Calculated properties

r²SCAN gives the (10-10) surface of IrRh2NiAl4 (space group R-3m) (4.8 Å film) a work function φ of 4.72 eV.
HSE06 gives the Cr2Pd2C (10-11) surface (space group R-3m, no. 166) (7.2 Å thick film) (remark: doubtful) a work function φ of 4.39 eV.